First-principles data

rev-vdW-DF2 predicts that HCl* dissociation to Cl* + H* on Al-terminated Al3Ta(110) at a preadsorbed C density of 9.3 nm⁻² (1.4 nm² of surface per periodic cell) (remark: the layer has a lower arrangement that the search missed; the barrier may be far too high, as the path may not begin at the reactant's lowest pose; the surface itself rearranges; the layer rearranges into a higher form than its reference, and a lower one may exist; the search may have missed a lower arrangement of the layer; may include a further rebuilding of the surface) has a chlorine-hydrogen distance in the activated complex (bond being broken) of 1.46 angstrom, a magnitude of the imaginary vibrational wavenumber at the saddle point, slab kept rigid of 83 cm⁻¹ and a ZPE correction to Ea,fwd of -0.06 eV.